Simulation summary

low-density a-InGaZnO4 (ρ = 5.24 g/cm³), In atom (bonded to 5 O at 2.08 to 2.22 Å), melt-quench model no. 8, without defects / r2SCAN with semicore states (remark: such values missed their lab check, which had only other elements; a learned potential made the glass) / quadrupole coupling C_Q of ¹¹⁵In: 180 MHz